Simulation summary

At the r2SCAN level, strontium silver arsenide (SrAgAs) (P-62m, #189) shows a mean Bader basin volume V_Bader of Sr of 18.8 Å³, a mean Bader basin volume V_Bader of Ag of 22.8 Å³ and a mean Bader basin volume V_Bader of As of 29.9 Å³.